We ran r2SCAN+rVV10//rev-vdW-DF2 on the reaction Mo((CH3)3CN)2(N(CH3)2)2* → Mo((CH3)3CN)2(CH3NCH2)(N(CH3)2)* + H* on Mo(321) precovered with 3.0 N(CH3)2 per nm² (1.67 nm² cell) (remark: the same calculation in rev-vdW-DF2 missed its lab check on clean surfaces' barriers; any barrier to entering the layer is left out; further bonds break past the saddle) and found that its transition-state level on the energy profile, with the gas-phase reactant as zero is -0.32 eV.